{"formula": "rutile GeO2 (P42/mnm) with Ce/(Ce+Ge) = 4.17% (1.5×10²¹ cm⁻³)", "case": "periodic array of neutral dopants, undoped r2SCAN lattice, site symmetry mmm, no SOC", "xc": "LAK on r²SCAN geometries", "remark": "not checked against measurements; another form is close in energy, and other methods may prefer it", "computed mean energy of the second-lowest impurity band in the gap relative to the VBM [eV]": 3.05, "computed minimum energy of the second-lowest defect band within the gap, measured from the valence-band edge [eV]": 3.02, "computed top of the second-lowest impurity band in the gap above the valence band edge [eV]": 3.09, "occupation fraction of the 2nd-lowest gap-state impurity band [%]": 0.0, "share on Ce of the second-lowest impurity band in the gap [%]": 97, "Ce-neighbor share of the second-lowest in-gap impurity band [%]": 1}